When rhombohedral La₂MgGeO₆ (space group No. 148) is calculated with r²SCAN, the mean electron effective mass is 2.24 m_e.

When tetragonal Li₂CaSbH (space group No. 123) is calculated with r²SCAN, the mean electron effective mass is 0.62 m_e.

When rhombohedral Ac₂CCl₂ (space group No. 166) is calculated with r2SCAN+rVV10, the mean electron effective mass is 0.67 m_e.

When monoclinic LiZn₄P₃ (space group No. 8) is calculated with r²SCAN, the mean electron effective mass is 0.25 m_e.

When orthorhombic Mg₄ScPS₄ (space group No. 65) is calculated with r²SCAN, the mean electron effective mass is 0.23 m_e.

When rhombohedral GeSe is calculated with r2SCAN+rVV10, the mean electron effective mass is 0.24 m_e.

When half-Heusler TaFeSb (space group No. 216) is calculated with r²SCAN, the mean electron effective mass is 0.38 m_e.

When orthorhombic Li₂ZnGeO₄ (space group No. 31) is calculated with r²SCAN, the mean electron effective mass is 0.40 m_e.

When tetragonal YAgSe₂ (space group No. 113) is calculated with r²SCAN, the mean electron effective mass is 0.43 m_e.

When tetragonal Ba₂HfS₄ (space group No. 139) is calculated with r²SCAN, the mean electron effective mass is 0.29 m_e.

When trigonal Mg₂PtTe₂I₄ (space group No. 164) is calculated with r²SCAN, the mean electron effective mass is 0.53 m_e.

We ran r²SCAN on rhombohedral Pb₄AlSb₃O₁₃ (space group No. 160) and found that its mean electron effective mass is 0.29 m_e.